Calculations on tetragonal RhNi2Sn [P4/mmm] with r2SCAN+rVV10 yield a density of states within about 0.2 eV of the Fermi energy of 0.570 states/eV per atom, an average vF of 3.039 10⁵ m/s, an electron spin polarization in an energy window around EF of -33.82 % and a highest spin moment of any atom of 0.487 μ_B.
With mBEEF, we obtain for tetragonal Zr4Mo [I4/m] (at the lattice parameters of Ti4Mo) a density of states within about 0.2 eV of the Fermi energy of 1.030 states/eV per atom.
With WC, we obtain for tetragonal AuCu5Ga2 [I4/mmm] a density of states within about 0.2 eV of the Fermi energy of 0.309 states/eV per atom.
Calculations on cubic LiInCu4 [F-43m] with BEEF-vdW yield a density of states within about 0.2 eV of the Fermi energy of 0.396 states/eV per atom.
With r²SCAN, we obtain for InB4P5 [R3m] a density of states within about 0.2 eV of the Fermi energy of 0.169 states/eV per atom.
Calculations on Ni2CuSn [I4/mmm] (+2% biaxial strain in the (001) plane) with WC yield a density of states within about 0.2 eV of the Fermi energy of 0.613 states/eV per atom and an average vF of 5.081 10⁵ m/s.
Calculations on trigonal CaLaAg2As2 [P-3m1] with HSE yield a density of states within about 0.2 eV of the Fermi energy of 0.301 states/eV per atom.
With GGA-PBEsol, we obtain for tetragonal ZrRh2Ga [I4/mmm] a density of states within about 0.2 eV of the Fermi energy of 0.280 states/eV per atom, an average vF of 6.725 10⁵ m/s, a Hill shear modulus of 70.55 GPa, a modulus of elasticity (Hill average) of 189.5 GPa, an elastic constant C11 of 253.9 GPa and an elastic constant C12 of 173.1 GPa.
With SOGGA11, we obtain for orthorhombic TaRh2B4 [Immm] (+1.5% uniaxial strain parallel to [001]) a density of states within about 0.2 eV of the Fermi energy of 0.232 states/eV per atom, a strain-induced change in total energy of 2.397 meV per atom and a uniaxial stress (+ tensile, − compressive) of 5.299 GPa.
Calculations on tetragonal WZnAl2 [I-4m2] ((001) in-plane biaxial strain of -1%) with WC+SOC yield a density of states within about 0.2 eV of the Fermi energy of 0.136 states/eV per atom.
Calculations on rhombohedral Cu2SnSb [R3m] with GGA-PBEsol yield a density of states within about 0.2 eV of the Fermi energy of 0.407 states/eV per atom, an average vF of 9.552 10⁵ m/s, a Drude ħω_p (rms average over x, y and z) of 7.430 eV, a ħω_p,ab of 7.238 eV, an intraband plasma frequency ωp (E ∥ c) of 7.800 eV and a ρ0λ averaged over transport directions of 9.113 10⁻¹⁶ Ω m².
With WC, we obtain for LaHf2Al4 [I4/mmm] a density of states within about 0.2 eV of the Fermi energy of 0.929 states/eV per atom.
With MS-PBEl, we obtain for orthorhombic Mg5Y [Cmmm] (+2.4% shear, axes [001] and [100]) a density of states within about 0.2 eV of the Fermi energy of 0.565 states/eV per atom, a strain-induced change in total energy of 1.360 meV per atom and a stress in shear of 0.745 GPa.
Calculations on orthorhombic Zr2ZnN [Cmcm] with HSE yield a density of states within about 0.2 eV of the Fermi energy of 0.359 states/eV per atom.
With r2SCAN+SOC, we obtain for monoclinic InGaB2N3Sb [Cm] a density of states within about 0.2 eV of the Fermi energy of 0.164 states/eV per atom.
Calculations on SrRuP [P4/nmm] (-2.4% biaxial strain in the (001) plane) with HSE yield a density of states within about 0.2 eV of the Fermi energy of 0.425 states/eV per atom, a strain-induced change in total energy of 17.35 meV per atom and a mean in-plane normal stress in the tension-positive convention of -4.692 GPa.